Within r²SCAN, KAg2(SeO3)2 in P-1 is found to have a splitting between the top valence band and the next same-spin band of 0.13 eV.
TaNbWMn in P4mm was studied in r²SCAN, where its magnitude of the Mn quadrupole coupling constant equals 16.5 MHz and its highest-frequency Mn NQR line equals 4.95 MHz.
triclinic RhS$_2$O$_6$F$_2$ in P$\bar{1}$ was studied in r2SCAN+rVV10, where its linear pressure coefficient of E$_g$ equals -35.9 meV/GPa, its computed volumetric deformation potential of the energy gap equals 0.82 eV, its computed slope of the minimum direct gap vs. ln(V/V$_0$) equals 0.64 eV, its normalized volume derivative of the magnetic moment, (V/M)(dM/dV) equals 0.01 and its hydrostatic bulk modulus equals 22.9 GPa.
Ce3InS6 in P21212 was studied in r²SCAN, where its Ce 5d PDOS per atom integrated over occupied states equals 1.7, its Ce 4f PDOS per atom integrated over occupied states equals 1.2, its occupied Ce 4f band center relative to the valence band maximum equals -0.43 eV, its In 5s PDOS per atom integrated over occupied states equals 0.9, its occupied In 5s band center relative to the valence band maximum equals -7.12 eV and its In 5p PDOS per atom integrated over occupied states equals 1.5.
Within r2SCAN+rVV10, RbTlMoS4 in Cmcm is found to have a hole effective mass along c of 0.50 m_e, a m$_h$* along b of 2.0 m_e and a m$_h$* (∥ a) of 5.6 m_e.
Within r2SCAN+rVV10, cubic SrY$_2$S$_4$ in Fd$\bar{3}$m is found to have an average Bader charge of Sr of 1.56 e, an average Bader charge of Y of 2.06 e and an average Bader charge of S of -1.42 e.
triclinic Ni(AsF$_6$)$_2$ in P$\bar{1}$ was studied in r2SCAN+U+rVV10, where its m$_e$*[100] equals 3.6 m_e.
MnCl2·4H2O in P21/c was studied in r2SCAN+U+rVV10 shifted to the HSE06 gap, where its direct absorption onset at α = 1 μm⁻¹ equals 6.17 eV, its computed excess of the optical onset over the energy gap equals 0.81 eV, its direct absorption onset at α = 10 μm⁻¹ equals 6.98 eV, its α at 589 nm (direct transitions only) equals 0.00 per μm and its ideal solar cell efficiency for a 0.5 μm thick absorber with direct absorption only equals 0.0 %.
tetragonal MoRh$_6$In in P4/mmm was studied in r²SCAN, where its magnitude of the In quadrupole coupling constant equals 64.5 MHz and its highest-frequency In NQR line equals 10.8 MHz.
As measured, Sb2Te3 (R-3m) has a hole mass of 0.14 m_e (in the basal plane, lower valence band, cyclotron mass, B parallel to c) and a hole mass of 0.59 m_e (single crystal, along c, p-type, one type of hole, reflectivity). trigonal antimony telluride in P$\bar{3}$m1 was studied in r2SCAN+rVV10, where its hole eff. mass (ab plane) equals 0.19 m_e and its hole effective mass along c equals 0.27 m_e.
V3CoNi2 in P4/mmm was studied in r²SCAN, where its formation energy from the elements equals -0.13 eV atom⁻¹.
monoclinic K$_2$Np$_2$VS$_6$ in C2/m was studied in r2SCAN+rVV10, where its K 3p PDOS per atom integrated over occupied states equals 6.0, its occupied K 3p band center relative to the valence band maximum equals -14.15 eV, its Np 6d PDOS per atom integrated over occupied states equals 2.2, its Np 5f PDOS per atom integrated over occupied states equals 3.9, its occupied Np 5f band center relative to the valence band maximum equals -1.24 eV and its V 3d PDOS per atom integrated over occupied states equals 3.7.
Tl3TaSeS3 in R3m was studied in r2SCAN+rVV10, where its nearest-neighbour Ta–S distance equals 2.27 Å, its nearest-neighbour Ta–Se distance equals 2.43 Å and its nearest-neighbour Tl–S distance equals 3.11 Å.
Within r²SCAN, tetragonal Nb$_2$FeCo$_9$ in P4/mmm is found to have an average Bader charge of Nb of 1.18 e, an average Bader charge of Fe of 0.31 e and an average Bader charge of Co of -0.30 e.
Sr3PoO6 in P21/c was studied in r²SCAN, where its effective hole mass along a direction tilted 10° from the normal to the a–b plane equals 3.6 m_e, its m$_h$* along b equals 4.2 m_e and its m$_h$ at 10° to [100] equals 7.2 m_e.
Within r²SCAN, trigonal Mg$_2$Ti$_4$CN in P$\bar{3}$m1 is found to have a CIE L* of 73, a CIELAB red-green coordinate a* of 1, a b* coordinate in CIELAB colour space of 4 and a C* of 4.